Computed values

r2SCAN meta-GGA gives the (110) face of Pd1 Pt8 (I4/mmm) (5.9 Å film) an avg. NN distance r_NN of 2.725 Å, a slab thickness d between the centres of the outermost atoms of 3.800 Å and a shortest nearest-neighbor distance of 2.717 Å.
r2SCAN meta-GGA gives the (110) face of Ag1 Co1 Ti4 (P4/mmm) (8.3 Å film) an avg. NN distance r_NN of 2.635 Å, a slab thickness d between the centres of the outermost atoms of 6.301 Å and a shortest nearest-neighbor distance of 2.452 Å.
r2SCAN meta-GGA predicts that the (010) face of Ag4 Al1 Au1 (Cmmm) (12.5 Å film) has an avg. NN distance r_NN of 2.813 Å, a slab thickness d between the centres of the outermost atoms of 10.47 Å and a shortest nearest-neighbor distance of 2.803 Å.
DFT (PBEsol) gives a (100) film of Fe4Pd4Ni5 (about 9 Å thick (on the ordered crystal's own axes), with Mn for the outermost Fe) an avg. NN distance r_NN of 2.449 Å, a thickness d from the bottommost to the topmost atom of 8.689 Å and a nearest-neighbour distance from a substitution site to the rest of the slab of 2.460 Å.
r2SCAN meta-GGA gives the (110) surface of Hf5CN4 (C2/m) (6.0 Å film) an avg. NN distance r_NN of 2.086 Å, a slab thickness d between the centres of the outermost atoms of 5.112 Å and a shortest nearest-neighbor distance of 1.997 Å.
r2SCAN+rVV10 gives an isolated sheet of silicon monotelluride (SiTe) (R3̄m) (2 layers) an avg. NN distance r_NN of 2.671 Å, a thickness d from the bottommost to the topmost atom of 12.48 Å and an average interlayer spacing of 7.997 Å.
r2SCAN meta-GGA gives the (110) surface of HfV2WN2 (P4mm) (4.3 Å film) an avg. NN distance r_NN of 2.049 Å, a slab thickness d between the centres of the outermost atoms of 2.564 Å and a shortest nearest-neighbor distance of 1.924 Å.
r2SCAN meta-GGA predicts that the (110) face of Ga1 Ge1 Pt1 (F4̄3m) (6.3 Å film) has an avg. NN distance r_NN of 2.542 Å, a slab thickness d between the centres of the outermost atoms of 4.287 Å and a shortest nearest-neighbor distance of 2.507 Å.
HSE06 hybrid DFT gives the (001) surface of BaNCOI (Pnma) (5.9 Å film) an avg. NN distance r_NN of 1.941 Å, a slab thickness d between the centres of the outermost atoms of 4.394 Å and a shortest nearest-neighbor distance of 1.188 Å.
r2SCAN meta-GGA predicts that the (112̄0) face of Au1 Bi6 Pd1 (R3̄) (7.0 Å film) has an avg. NN distance r_NN of 2.821 Å, a slab thickness d between the centres of the outermost atoms of 6.665 Å and a shortest nearest-neighbor distance of 2.756 Å.
r2SCAN meta-GGA predicts that the (001) face of Pd1 Se6 Zr2 (C2/m) (10.1 Å film) has an avg. NN distance r_NN of 2.525 Å, a slab thickness d between the centres of the outermost atoms of 9.238 Å and a shortest nearest-neighbor distance of 2.374 Å.
DFT (PBEsol) gives the (100) face of Cr1 Hf1 N1 (P4/nmm) (9.3 Å film) (remark: doubtful) an avg. NN distance r_NN of 2.053 Å, a slab thickness d between the centres of the outermost atoms of 7.822 Å and a shortest nearest-neighbor distance of 1.969 Å.
r2SCAN meta-GGA predicts that the (100) face of Cd2 O1 Se1 (Pnma) (9.0 Å film) has an avg. NN distance r_NN of 2.277 Å, a slab thickness d between the centres of the outermost atoms of 7.060 Å and a shortest nearest-neighbor distance of 2.072 Å.
DFT (PBEsol) gives a film, in (010) orientation, of Mg1 O4 Os1 (about 13 Å thick ({110} on the underlying tetragonal axes), with Se for the outermost O) an avg. NN distance r_NN of 1.952 Å, a thickness d from the bottommost to the topmost atom of 13.97 Å and a nearest-neighbour distance from a substitution site to the rest of the slab of 2.419 Å.
r2SCAN meta-GGA gives the (112̄0) face of Ir2 O6 Y1 (P3̄1m) (10.4 Å film) (remark: not the ground state) an avg. NN distance r_NN of 1.966 Å, a slab thickness d between the centres of the outermost atoms of 9.619 Å and a shortest nearest-neighbor distance of 1.832 Å.
DFT (PBEsol) gives the (100) face of Ca1 Co2 P2 (P4/nmm) (15.4 Å film) an avg. NN distance r_NN of 2.330 Å, a slab thickness d between the centres of the outermost atoms of 13.86 Å and a shortest nearest-neighbor distance of 2.131 Å.
HSE06 hybrid DFT predicts that the (112̄0) face of ordered Mg₀.₅Cd₀.₅S (R3m) (8.1 Å film) has an avg. NN distance r_NN of 2.425 Å, a slab thickness d between the centres of the outermost atoms of 6.595 Å and a shortest nearest-neighbor distance of 2.357 Å.
HSE06 hybrid DFT predicts that the (010) face of Al1 Hg2 K1 S4 (I222) (11.2 Å film) has an avg. NN distance r_NN of 2.432 Å, a slab thickness d between the centres of the outermost atoms of 10.33 Å and a shortest nearest-neighbor distance of 2.271 Å.
DFT (PBEsol) gives the (100) surface of Pt4NiCu5 (C2/m) (13.0 Å film) an avg. NN distance r_NN of 2.533 Å, a slab thickness d between the centres of the outermost atoms of 11.47 Å and a shortest nearest-neighbor distance of 2.493 Å.
DFT (PBEsol) predicts that a film, in (112̄0) orientation, of Ca1 Ni1 Si2 (about 8 Å thick (on the ordered crystal's own axes), with La for the outermost Ca) has an avg. NN distance r_NN of 2.455 Å, a thickness d from the bottommost to the topmost atom of 5.984 Å and a nearest-neighbour distance from a substitution site to the rest of the slab of 3.001 Å.
DFT (PBEsol) predicts that a film, in (100) orientation, of Al4 Cu1 Ru1 (about 12 Å thick, with Ga for the outermost Al) has an avg. NN distance r_NN of 2.496 Å, a thickness d from the bottommost to the topmost atom of 10.28 Å and a nearest-neighbour distance from a substitution site to the rest of the slab of 2.462 Å.
DFT (PBEsol) gives the (110) face of Al1 Fe1 O4 (I4₁md) (8.7 Å film) (remark: not the ground state) an avg. NN distance r_NN of 1.774 Å, a slab thickness d between the centres of the outermost atoms of 8.405 Å and a shortest nearest-neighbor distance of 1.697 Å.
r2SCAN meta-GGA gives the (100) surface of SrRuRhP2 (I-4m2) (7.9 Å film) an avg. NN distance r_NN of 2.441 Å, a slab thickness d between the centres of the outermost atoms of 7.464 Å and a shortest nearest-neighbor distance of 2.239 Å.
r2SCAN meta-GGA gives the (100) face of ordered SnS₀.₂Se₀.₈ (C2/m) (18.1 Å film) an avg. NN distance r_NN of 2.810 Å, a slab thickness d between the centres of the outermost atoms of 17.15 Å and a shortest nearest-neighbor distance of 2.620 Å.